{"compound": "half-Heusler TiPtGe", "space_group": "F-43m", "system": "+1.5% uniaxial strain along [110], other dimensions held", "method": "PBEsol", "lowest zone-centre optic mode frequency (negative when imaginary) [1/cm]": 189.9, "average high-frequency dielectric constant": 19.48, "directionally averaged long-wavelength refractive index": 4.413}
{"compound": "Ta3Te", "space_group": "Pm-3n, #223", "method": "LDA", "atomic volume [A^3/atom]": 17.7}
{"compound": "YPdAg4", "space_group": "R3m, #160", "method": "MACE-MPA-0 (machine-learned potential)", "G_Hill [GPa]": 33.28, "Hill-averaged Young's modulus [GPa]": 88.95, "elastic stiffness constant C11 [GPa]": 140.8, "elastic stiffness constant C12 [GPa]": 73.71, "elastic stiffness constant C13 [GPa]": 61.03, "elastic stiffness constant C33 [GPa]": 142.2}
{"compound": "SrZrO3", "space_group": "Pnma", "system": "+1% biaxial strain in the (001) plane", "method": "HISS", "calculated band gap E_g [eV]": 6.09}
{"compound": "ZrSe2Br2", "space_group": "C2/m, #12", "system": "(001) biaxial strain, ε = -1.2%", "method": "HSE06+D3", "calculated minimum vertical band gap [eV]": 2.103, "E_strained − E_unstrained [meV/atom]": 2.308, "mean in-plane stress (negative in compression) [GPa]": -1.069}
{"compound": "Mg2SnSiP4", "space_group": "I-4", "method": "LDA", "bulk modulus B_0 [GPa]": 71}
{"compound": "InGaPSb", "space_group": "P3m1, #156", "system": "(0001) biaxial strain, ε = -2%", "method": "HSE06", "calculated band gap E_g [eV]": 0.00}
{"compound": "Pb5Si3", "space_group": "Cm, #8", "method": "HSE06", "E_form [eV/atom]": 0.42}